First-principles data

DFT-LDA run on MnCoPtGa (F-43m), (110) surface, 4.2 Å film finished: net magnetic moment = 1.20 μB/atom
DFT (PBEsol) run on Mn₄GaAl intermetallic, (100) film, ~8 Å thick ({110} of the parent tetragonal lattice), outermost Al replaced by In (remark: doubtful) finished: net magnetic moment = 0.04 μB/atom
r²SCAN+rVV10 run on Nb₂Fe intermetallic (I4/mmm), (100) surface plane, 7.8-Å-thick slab finished: net magnetic moment = 0.62 μB/atom
DFT (r2SCAN) run on Ce₂Ni₂Sn intermetallic (Immm), (010) surface plane, 5.8-Å-thick slab finished: net magnetic moment = 0.30 μB/atom
DFT (PBEsol) run on vanadium tin oxide VSnO₄ (Cmmm) finished: net magnetic moment = 0.17 μB/atom
DFT (r2SCAN) run on Ca2Cr3O8 (C2/m), (110) surface, 5.1 Å film finished: net magnetic moment = 0.46 μB/atom
DFT (r2SCAN) run on titanium manganese telluride Ti₄MnTe₄ (I4/m) finished: net magnetic moment = 0.17 μB/atom
DFT (r2SCAN) run on europium cobalt phosphide EuCo₂P₂ (I4/mmm), (100) surface plane, 7.6-Å-thick slab finished: net magnetic moment = 1.37 μB/atom
rVV10 run on manganese palladium oxide MnPd₂O₆ (P3̄1m), sheet, thickness of 2 layers finished: net magnetic moment = 0.33 μB/atom
DFT (r2SCAN) run on VMn₂Zn intermetallic (P4/mmm), (110) surface plane, 6.2-Å-thick slab (remark: doubtful) finished: net magnetic moment = 1.19 μB/atom
TPSSh run on lithium iron hafnium oxide LiFeHf₂O₆ (R3) finished: net magnetic moment = 0.50 μB/atom
DFT (r2SCAN) run on Ru₄IrRhCo₈ intermetallic (Pm) finished: net magnetic moment = 1.20 μB/atom
DFT (PBEsol) run on Ti2WRh, (110) film, about 9 Å thick, with Cr for the outermost Ti finished: net magnetic moment = 0.30 μB/atom
hybrid DFT (HSE06) run on Mn6Ga5Al (Cmmm) finished: net magnetic moment = 1.76 μB/atom
r²SCAN+rVV10 run on hafnium molybdenum oxide HfMoO₄ (Cmmm), (100) surface plane, 6.7-Å-thick slab finished: net magnetic moment = 0.33 μB/atom
DFT (r2SCAN) run on MnFe6Ga (P-6m2) finished: net magnetic moment = 2.52 μB/atom
DFT (r2SCAN) run on vanadium tin selenide VSnSe₄ (C2/m) finished: net magnetic moment = 0.18 μB/atom
DFT-LDA run on rhenium chromium iron silicide Re₈CrFeSi₆ (I4̄2m) finished: net magnetic moment = 0.12 μB/atom
DFT (PBEsol) run on MnBSi (P21/m), (010) surface, 7.1 Å film finished: net magnetic moment = 0.16 μB/atom
DFT (PBEsol) run on IrCo₅ intermetallic (Cm) finished: net magnetic moment = 1.36 μB/atom
DFT (r2SCAN) run on hafnium zirconium vanadium nitride HfZrVN₃ (Imm2), (010) surface plane, 8.9-Å-thick slab finished: net magnetic moment = 0.37 μB/atom
r²SCAN+D3(BJ) run on ReCs₂FBr₅ (100) surface (I4mm), 7.5-Å-thick slab (remark: not the ground state) finished: net magnetic moment = 0.33 μB/atom
DFT (r2SCAN) run on Fe4CoPt3 (I4/mmm), (100) surface, 7.5 Å film finished: net magnetic moment = 1.98 μB/atom
DFT (r2SCAN) run on RuNi intermetallic (P3m1), (112̄0) surface plane, 5.2-Å-thick slab finished: net magnetic moment = 0.68 μB/atom